First-principles data

Within DFT-PBEsol, Sc6Ru4Ir in Imm2 is found to have a density of states within about 0.4 eV of the Fermi level of 0.637 states/eV per atom, a shear modulus (Hill average) of 44.31 GPa, a Young's modulus (Hill average) of 119.6 GPa, a highest zone-centre vibration of the computed cell of 291.6 cm⁻¹, an energy of mixing from Sc6Ir5 and Sc6Ru5 in the Immm structure of -0.734 meV/atom and a Poisson's ratio (Hill average) of 0.350.

rhombohedral BaAu6Ge (10-10) in R-3m (thickness t = 9.8 Å) was studied in DFT-PBEsol, where its work function equals 4.09 eV.

A Ga_Al center (site 6 of 6) in orthorhombic ordered AlP0.875As0.125 in Amm2 (on 1 of 16 sublattice sites) was studied in DFT-r2SCAN, where its lattice constant a equals 3.892 Å, its lattice constant b equals 7.785 Å, its lattice constant c equals 21.98 Å, its mean distance from the doped site to its 4 nearest neighbours equals 2.380 Å and its change in volume per atom equals -0.077 %.

Within DFT-r2SCAN, tetragonal ordered SrAg2Sn0.5Ge1.5 in P-4m2 is found to have a lattice constant a of 4.450 Å and a lattice constant c of 11.40 Å.